[PET-OMAD-S (machine-learned potential)] LiZnBN2 [I-4m2]: Hill-averaged shear modulus G_H = 26.25 GPa, modulus of elasticity (Hill average) = 72.11 GPa, second-order elastic constant C11 = 128.9 GPa, second-order elastic constant C12 = 52.38 GPa, second-order elastic constant C13 = 80.83 GPa, second-order elastic constant C33 = 216.0 GPa
[r²SCAN] Ni7Mg [Fm-3m] (remark: doubtful): Hill-averaged shear modulus G_H = 85.85 GPa, modulus of elasticity (Hill average) = 222.3 GPa, second-order elastic constant C11 = 243.5 GPa, second-order elastic constant C12 = 148.6 GPa, second-order elastic constant C44 = 127.5 GPa, Hill-averaged Poisson ratio = 0.294